First-principles data

[HSE06 hybrid DFT] defect complex of an oxygen vacancy and an added fluorine atom near the a-SiO2/a-InGaZnO4 heterointerface, 1.6 Å into the amorphous SiO2 from interface 1 (remark: one site in one model; includes a wider rearrangement of the stack; not checked against measurements): energy change on passivation, atoms exchanged with F2 molecules, Fermi level at midgap of amorphous InGaZnO4 (negative if exothermic) = -3.54 eV, reaction energy of passivation by HF with release of 1/2 H2, Fermi level at midgap of amorphous InGaZnO4 (negative = exothermic) = -0.63 eV